Simulation summary

When InP (F-43m) with Ga on 6.25% of the In sites (1.2×10²¹ cm⁻³) (periodic array of neutral dopants, at the undoped r2SCAN+rVV10 lattice, no spin-orbit coupling) is calculated with LAK on r²SCAN geometries (remark: not checked against measurements), the conduction band velocity normalized to the undoped band's at the level one electron per dopant would reach (corrected for the dopant array's band folding) is 1, the conduction-band spectral weight after unfolding, at the energy one electron per impurity atom would reach is 93 %, the Ga character of the conduction band at the Fermi level corresponding to one electron per dopant is 6.0 % and the projected weight of the undoped conduction band on the atom to be replaced, at the level one electron per dopant would reach is 3.7 %.

We ran LAK on r²SCAN geometries on Sb-substituted anatase TiO2 (I41/amd) ([Sb] = 1.8×10²¹ cm⁻³, 6.25% of Ti sites) (periodic charge-neutral doping, pristine r2SCAN lattice constants, SOC not included) (remark: not checked against measurements) and found that its band velocity at EF normalised to the undoped value after correction for band folding by the dopant array is 0.97, its unfolded-band spectral weight at kF is 90 %, its Sb contribution to the band at the Fermi level is 0.2 % and its host band weight on the substitution site before doping (at the Fermi surface) is 6.0 %.

We ran DFT (r2SCAN) on the F-43m phase of BP with S-for-P substitution at 6.25% of the P positions (doping level 2.7×10²¹ cm⁻³) (periodic charge-neutral doping, pristine r2SCAN lattice constants, SOC not included) (remark: not checked against measurements) and found that its band velocity at EF normalised to the undoped value after correction for band folding by the dopant array is 0.97, its unfolded-band spectral weight at kF is 93 %, its S contribution to the band at the Fermi level is 7.1 % and its host band weight on the substitution site before doping (at the Fermi surface) is 3.9 %.

When BAs (F-43m) with Se on 6.25% of the As sites (2.3×10²¹ cm⁻³) (periodic array of neutral dopants, at the undoped r2SCAN lattice, no spin-orbit coupling) is calculated with HSE06 on r²SCAN geometries (remark: not checked against measurements), the band velocity at EF normalised to the undoped value after correction for band folding by the dopant array is 0.99, the unfolded-band spectral weight at kF is 90 %, the Se contribution to the band at the Fermi level is 8.3 % and the host band weight on the substitution site before doping (at the Fermi surface) is 3.5 %.

We ran LAK on r²SCAN geometries on heavily magnesium-doped GaAlAs2 (P-4m2) with 12.5% gallium-site substitution (1.4×10²¹ cm⁻³) (ordered alloy supercell, periodic charge-neutral doping, pristine r2SCAN lattice constants, SOC not included) (remark: not checked against measurements) and found that its band velocity at EF normalised to the undoped value after correction for band folding by the dopant array is 0.91, its unfolded-band spectral weight at kF is 83 %, its Mg contribution to the band at the Fermi level is 1.4 % and its host band weight on the substitution site before doping (at the Fermi surface) is 2.0 %.

When ZnO (P63mc) with Y on 1.39% of the Zn sites (5.9×10²⁰ cm⁻³) (periodic array of neutral dopants, at the undoped r2SCAN lattice, no spin-orbit coupling) is calculated with DFT (r2SCAN) (remark: not checked against measurements), the band velocity at EF normalised to the undoped value after correction for band folding by the dopant array is 1, the unfolded-band spectral weight at kF is 98 %, the Y contribution to the band at the Fermi level is 0.7 % and the host band weight on the substitution site before doping (at the Fermi surface) is 0.6 %.

When the F-43m phase of AlSb with Te-for-Sb substitution at 6.25% of the Sb positions (doping level 1.1×10²¹ cm⁻³) (regular array of uncharged dopant atoms, r2SCAN+rVV10-optimized cell of the undoped host, spin-orbit effects omitted) is calculated with DFT (r2SCAN) (remark: not checked against measurements), the band velocity at EF normalised to the undoped value after correction for band folding by the dopant array is 0.98, the unfolded-band spectral weight at kF is 94 %, the Te contribution to the band at the Fermi level is 5.8 % and the host band weight on the substitution site before doping (at the Fermi surface) is 3.4 %.

We ran DFT (r2SCAN) on CdTe (F-43m) with Na on 1.56% of the Cd sites (2.3×10²⁰ cm⁻³) (periodic array of neutral dopants, at the undoped r2SCAN+rVV10 lattice, no spin-orbit coupling) (remark: not checked against measurements) and found that its band velocity at EF normalised to the undoped value after correction for band folding by the dopant array is 0.94, its unfolded-band spectral weight at kF is 93 %, its Na contribution to the band at the Fermi level is 0.1 % and its host band weight on the substitution site before doping (at the Fermi surface) is 0.3 %.

When AlP (F-43m) with Si on 1.56% of the Al sites (3.8×10²⁰ cm⁻³) (periodic array of neutral dopants, at the undoped r2SCAN lattice, no spin-orbit coupling) is calculated with TASK on r²SCAN geometries (remark: not checked against measurements), the band velocity at EF normalised to the undoped value after correction for band folding by the dopant array is 0.97, the unfolded-band spectral weight at kF is 94 %, the Si contribution to the band at the Fermi level is 4.4 % and the host band weight on the substitution site before doping (at the Fermi surface) is 0.8 %.

We ran DFT (r2SCAN) on heavily I-doped In2O3 (Ia-3) with 1.04% substitution on the O sublattice (4.8×10²⁰ cm⁻³) (periodic charge-neutral doping, pristine r2SCAN lattice constants, SOC not included) (remark: not checked against measurements) and found that its band velocity at EF normalised to the undoped value after correction for band folding by the dopant array is 1, its unfolded-band spectral weight at kF is 97 %, its I contribution to the band at the Fermi level is 0.8 % and its host band weight on the substitution site before doping (at the Fermi surface) is 0.4 %.

When Cl_O-doped Zn2SnO4 (P4122) at 3.12% site fraction, 1.5×10²¹ Cl/cm³ (supercell with periodic neutral dopants, first shell 3 Zn and 1 Sn, lattice vectors of the undoped host (r2SCAN), local symmetry 1, scalar-relativistic (no SOC)) is calculated with TASK on r²SCAN geometries (remark: not checked against measurements), the band velocity at EF normalised to the undoped value after correction for band folding by the dopant array is 0.98, the unfolded-band spectral weight at kF is 95 %, the Cl contribution to the band at the Fermi level is 2.1 % and the host band weight on the substitution site before doping (at the Fermi surface) is 1.6 %.

When GaP (F-43m) with Ge replacing 3.12% of the P atoms (7.7×10²⁰ cm⁻³) (periodic charge-neutral doping, pristine r2SCAN lattice constants, SOC not included) is calculated with HSE06 on r²SCAN geometries (remark: not checked against measurements), the band velocity at EF normalised to the undoped value after correction for band folding by the dopant array is 1, the unfolded-band spectral weight at kF is 72 %, the Ge contribution to the band at the Fermi level is 12 % and the host band weight on the substitution site before doping (at the Fermi surface) is 2.3 %.

We ran DFT (r2SCAN) on α-Ga2O3:Hf (R-3c) with Hf_Ga on 3.12% of Ga sites, 1.3×10²¹ cm⁻³ (periodic charge-neutral doping, pristine r2SCAN lattice constants, SOC not included) (remark: not checked against measurements) and found that its band velocity at EF normalised to the undoped value after correction for band folding by the dopant array is 0.98, its unfolded-band spectral weight at kF is 97 %, its Hf contribution to the band at the Fermi level is 1.0 % and its host band weight on the substitution site before doping (at the Fermi surface) is 1.6 %.

When rutile GeO2 (P42/mnm) with Ce on 6.25% of the Ge sites (2.2×10²¹ cm⁻³) (periodic array of neutral dopants, at the undoped r2SCAN lattice, site symmetry mmm, no spin-orbit coupling) is calculated with HSE06 on r²SCAN geometries (remark: not checked against measurements; another form is close in energy, and other methods may prefer it), the conduction band velocity normalized to the undoped band's at the level one electron per dopant would reach (corrected for the dopant array's band folding) is 0.99, the conduction-band spectral weight after unfolding, at the energy one electron per impurity atom would reach is 74 %, the Ce character of the conduction band at the Fermi level corresponding to one electron per dopant is 5.4 % and the projected weight of the undoped conduction band on the atom to be replaced, at the level one electron per dopant would reach is 3.4 %.